First-principles data

crystal & space group & case & method & remark & result \\
\hline
Y3Tl & Pm-3m & -1.5% biaxial strain in the (111) plane & SevenNet-0 (machine-learned potential) & without LO-TO splitting & highest Γ-point phonon frequency 131 cm-1 \\
N2NiOSr3 & P4/mmm & +1.5% (001) biaxial strain, out-of-plane dimension fixed & GGA-PBEsol & doubtful: the gap is so narrow that the bands may be inverted & electron band mass 2.89 m₀ \\
N2O & Pnma & at 4 GPa & HSE06+D3 & - & electron band mass 1.57 m₀ \\
Se2Ta & R-3m & (0001) in-plane biaxial strain of +1.6% & optB88-vdW & - & density of states within about 0.2 eV of the Fermi energy 0.620 states/eV per atom; mean carrier speed at the Fermi energy 4.384 10⁵ m/s \\
Cu4La3Pd4 & Immm & +0.5% [100] uniaxial strain & HSE06 hybrid DFT & - & density of states within about 0.4 eV of the Fermi energy 0.360 states/eV per atom; strain energy 0.116 meV atom⁻¹; uniaxial stress σ (positive in tension) 0.422 GPa \\
CsRbNa4As2 & Pmm2 & - & r2SCAN meta-GGA & doubtful: it includes the strain energy of another functional's geometry & ΔH_f -0.50 eV/atom \\
Ba2BrFN6 & Pm & - & r2SCAN meta-GGA & - & V/N 19.4 Å3/atom \\
W2Ru7Pt & P3m1 & - & r2SCAN meta-GGA & - & V/N 14.2 Å3/atom \\
Cd2Ga2Sn3 & C2/c & P-1 configuration, 75% heteroatomic pairs & r2SCAN meta-GGA & - & density of states within about 0.4 eV of the Fermi energy 0.418 states/eV per atom; ΔE relative to the P-1 ordered structure (50% unlike pairs) 4.297 meV atom⁻¹ \\
HfIn2Rh4Si & P4/mmm & (001) in-plane biaxial strain of -2% & r2SCAN-L & - & computed bandgap 0.00 eV \\
F6GaK2Li & Fm-3m & - & DFT-LDA & - & V/N 11.6 Å3/atom \\
Ga2I6Sn & R3 & - & SevenNet-0+D3(BJ) (machine-learned potential) & without LO-TO splitting & highest Γ-point phonon frequency 231 cm-1 \\